{"formula": "amorphous oxide of In and Zn in the atomic ratio 2:1", "case": "O atom (neighbours Zn at 1.93 Å (which has 4 O), Zn at 2.07 Å (3 O), In at 2.16 Å (6 O), In at 2.41 Å (6 O); 3.54 Å from the defect) at an O vacancy (charge 0; the missing O was bonded to 1 In and 2 Zn; nearest metals Zn at 1.7 Å, In at 1.8 Å, Zn at 2.4 Å, In at 3.5 Å and In at 3.5 Å)", "xc": "HSE06 ΔSCF on r²SCAN geometries", "remark": "not checked against measurements; a learned potential made the glass; includes a lasting rearrangement of the glass", "ΔBE(O 1s) relative to the O mean in the defect-free film [eV]": -0.07}
{"formula": "amorphous In-Ga-Zn oxide (In:Ga:Zn = 2:3:1)", "case": "O atom (neighbours Ga at 1.83 Å (which has 4 O), In at 2.11 Å (5 O), In at 2.13 Å (4 O); 2.59 Å from the defect) at an O vacancy holding one H (charge +1; as H on metal; the missing O was bonded to 3 In; nearest metals In at 2.0 Å, In at 2.1 Å, In at 2.4 Å, Ga at 3.1 Å and Zn at 3.3 Å)", "xc": "LAK ΔSCF on r²SCAN geometries", "remark": "not checked against measurements; a learned potential made the glass; without the cell's charged background, about 0.2 eV higher per unit of positive charge", "ΔBE(O 1s) relative to the O mean in the defect-free film [eV]": -0.01}
{"formula": "bilayer of a-ZrO₂ on top of a-Al₂O₃", "case": "O atom (bonded to 3 Zr at 2.01 to 2.17 Å; 2.4 Å from the defect's centre; 1.5 Å into the amorphous ZrO2 from the interface) at an O vacancy (charge -1; spin moment 1 μB; 0.1 Å into the amorphous Al2O3 from the interface) in a stack", "xc": "r²SCAN ΔSCF on HSE06 geometries", "remark": "atoms' shifts narrowly missed their lab check; one small model of the interface; the mean of any spin-split line", "ΔEB(O 1s) relative to the same atom in the defect-free system [eV]": -0.03}
{"formula": "SiO2 on Si3N4", "case": "O atom (bonded to 2 Si at 1.61 to 1.67 Å with an angle of 126°; 2.4 Å from the defect's centre; 0.8 Å into the amorphous Si3N4 from the interface) at a Si dangling bond (backed by two N and one O) with added Br (charge 0; 0.2 Å into the amorphous SiO2 from the interface) in a stack", "xc": "HSE06 ΔSCF", "remark": "atoms' shifts narrowly missed their lab check; one small model of the interface; includes this model's interface dipole", "O 1s BE shift (reference: mean peak position inside the amorphous SiO₂, defect absent) [eV]": -0.30}
{"formula": "bilayer of a-Al₂O₃ on top of a-SiO₂", "case": "O atom (bonded to 3 Al at 1.78 to 1.88 Å; 2.5 Å from the defect's centre; 3.1 Å into the amorphous Al2O3 from the interface) at an O vacancy (charge 0; 3.7 Å into the amorphous Al2O3 from the interface) in a stack", "xc": "HSE06 ΔSCF", "remark": "atoms' shifts narrowly missed their lab check; one small model of the interface", "ΔEB(O 1s) relative to the same atom in the defect-free system [eV]": -0.02}
{"formula": "α-cristobalite SiO₂(101) surface with 4.9 single silanol groups per nm²", "case": "O atom (in C3H9O5Si; bonded to 2 O) of the adsorbed product of the step O-SiMe(OMe)2* + O3 → O-Si(OMe)2(OOOMe)* (earlier: SiMe(OMe)3 binds at O-H and loses OMe as MeOH), at a coverage of 0.61/nm²", "xc": "HSE06 ΔSCF on r²SCAN+rVV10 geometries", "remark": "not checked against measurements; the product may have lower forms; less sure, as electrons probably drifted into a level that the hole pulls down", "ΔEB(O 1s) vs. gaseous O₃ (O bonded to 2 O) [eV]": -6.55}
{"formula": "amorphous HfO₂ layer between (001)-oriented TaN electrodes with an additional 4.8 oxygen atoms per square nanometre", "case": "O atom (bonded to 2 Hf at 2.01 to 2.18 Å and 1 Ta at 2.03 Å; 2.2 Å from the defect's centre; 2.1 Å into the amorphous HfO2 from the electrode's outer plane) at interstitial H (1.8 Å into the amorphous HfO2 from the electrode's outer plane) in a stack", "xc": "LAK ΔSCF on r²SCAN geometries", "remark": "atoms' shifts narrowly missed their lab check; one small model of the interface; the stack has a lower, rebuilt form; the shift's zero is unsure by a few tenths of an eV", "O 1s binding energy minus its average over sites 3 to 5.5 Å from the metal in amorphous HfO₂ without the defect [eV]": -0.80}
{"formula": "amorphous oxide of Ga and Zn in the atomic ratio 2:1", "case": "O atom (neighbours Ga at 1.81 Å (which has 4 O), Ga at 1.90 Å (3 O), Zn at 1.90 Å (4 O); 2.82 Å from the defect) at an O vacancy holding one H (charge -1; as H on metal; the missing O was bonded to 2 Ga and 1 Zn; nearest metals Ga at 1.6 Å, Zn at 1.8 Å, Ga at 3.1 Å, Zn at 3.4 Å and Ga at 3.5 Å)", "xc": "r²SCAN ΔSCF", "remark": "not checked against measurements; a learned potential made the glass; metals trap two of the electrons; without the cell's charged background, about 0.2 eV higher per unit of positive charge", "ΔBE(O 1s) relative to the O mean in the defect-free film [eV]": -0.64}